{"compound": "one Ge-for-Al substitution 1.1 Å deep in Al3Ti(110) with Al termination", "method": "BEEF-vdW on rescaled rev-vdW-DF2 geometries", "remark": "the same calculation in rev-vdW-DF2 missed its lab check on pure metals", "energy to replace one aluminum atom with germanium using the elemental solids as reservoirs [eV]": -0.17, "E_seg (vs. equivalent site 4.0 Å deep, negative when this site is preferred) [eV]": -0.08}
{"compound": "one Cl-for-Si substitution 2.7 Å deep in IrSi(011) with Si termination", "system": "axes chosen so that b < a < c", "method": "r2SCAN+rVV10 on rescaled rev-vdW-DF2 geometries", "remark": "the same calculation in rev-vdW-DF2 missed its lab check on pure metals; a whole plane shifted sideways, so it may depend on the slab's size", "reaction energy for substituting Cl for Si, consuming HCl(g) and yielding ½ H2(g) and Si(s) [eV]": 5.00}
{"compound": "Ti in place of one Cu atom 3.6 Å below the Cu(100) surface", "method": "rev-vdW-DF2", "remark": "this method missed its lab check on pure metals", "energy to replace one copper atom with titanium using the elemental solids as reservoirs [eV]": 0.15, "E_seg (vs. equivalent site 5.4 Å deep, negative when this site is preferred) [eV]": 0.08}
{"compound": "single fluorine solute atom on a substitutional site 2.2 Å below the (111) surface of iridium", "method": "BEEF-vdW on rescaled rev-vdW-DF2 geometries", "remark": "the same calculation in rev-vdW-DF2 missed its lab check on pure metals", "reaction energy for substituting F for Ir, consuming HF(g) and yielding ½ H2(g) and Ir(s) [eV]": 4.07, "E_seg (vs. equivalent site 4.4 Å deep, negative when this site is preferred) [eV]": -0.44}
{"compound": "O in place of one Ti atom 0.4 Å below the Si/Ti-terminated TiSi(210) surface", "system": "axes b < c < a, O relaxes off the site", "method": "RPBE on rescaled rev-vdW-DF2 geometries", "remark": "the same calculation in rev-vdW-DF2 missed its lab check on pure metals; metastable, as the impurity lies over 1 eV lower away from the site", "formation energy of substitutional O on the Ti site relative to H2O(g) − H2(g) and Ti(s) [eV]": 2.05, "E_seg (vs. equivalent site 5.1 Å deep, negative when this site is preferred) [eV]": -1.62}
{"compound": "single gallium solute atom on a substitutional site 4.6 Å below the (110) surface of tantalum", "method": "RPBE on rescaled rev-vdW-DF2 geometries", "remark": "the same calculation in rev-vdW-DF2 missed its lab check on pure metals", "ΔE_sub (Ga from GaH3(g) − 3/2 H2(g), Ta to Ta(s)) [eV]": -1.38}
{"compound": "single arsenic solute atom on a substitutional site 5.2 Å below the (111) surface of molybdenum", "method": "RPBE on rescaled rev-vdW-DF2 geometries", "remark": "the same calculation in rev-vdW-DF2 missed its lab check on pure metals", "ΔE_sub (As from AsH3(g) − 3/2 H2(g), Mo to Mo(s)) [eV]": 0.38}
{"compound": "Cl in place of one Si atom in the top plane of the Mo/Si-terminated tetragonal MoSi2(110) surface", "system": "Cl displaced from the lattice site after relaxation", "method": "BEEF-vdW on rescaled rev-vdW-DF2 geometries", "remark": "the same calculation in rev-vdW-DF2 missed its lab check on pure metals", "reaction energy for substituting Cl for Si, consuming HCl(g) and yielding ½ H2(g) and Si(s) [eV]": -0.27, "E_seg (vs. equivalent site 4.5 Å deep, negative when this site is preferred) [eV]": -4.51}
{"compound": "W in place of one Si atom 1.9 Å below the Si-terminated TaSi2(10-12) surface", "method": "r2SCAN+rVV10 on rescaled rev-vdW-DF2 geometries", "remark": "the same calculation in rev-vdW-DF2 missed its lab check on pure metals", "energy to replace one silicon atom with tungsten using the elemental solids as reservoirs [eV]": 2.17, "E_seg (vs. equivalent site 4.2 Å deep, negative when this site is preferred) [eV]": -0.30}
{"compound": "Ru(10-10) with one top-layer Ru atom replaced by F", "system": "F displaced from the lattice site after relaxation", "method": "BEEF-vdW on rescaled rev-vdW-DF2 geometries", "remark": "the same calculation in rev-vdW-DF2 missed its lab check on pure metals", "reaction energy for substituting F for Ru, consuming HF(g) and yielding ½ H2(g) and Ru(s) [eV]": 0.32, "E_seg (vs. equivalent site 4.6 Å deep, negative when this site is preferred) [eV]": -4.01}
{"compound": "Mo in place of one Ni atom 0.7 Å below the Ni-terminated δ-Ni2Si(100) surface", "system": "axes b < a < c", "method": "RPBE on rescaled rev-vdW-DF2 geometries", "remark": "the same calculation in rev-vdW-DF2 missed its lab check on pure metals; the clean slab may be magnetic", "energy to replace one nickel atom with molybdenum, using solid molybdenum and ferromagnetic solid nickel as reservoirs [eV]": 1.85}
{"compound": "one Sn-for-Si substitution 1.4 Å deep in NiSi2(111) with Si termination", "method": "RPBE on rescaled rev-vdW-DF2 geometries", "remark": "the same calculation in rev-vdW-DF2 missed its lab check on pure metals; metastable, as the impurity lies lower away from the site", "E_sub (Sn replacing Si, solid α-Sn and solid Si references) [eV]": 1.46, "E_seg (vs. equivalent site 4.6 Å deep, negative when this site is preferred) [eV]": 0.19}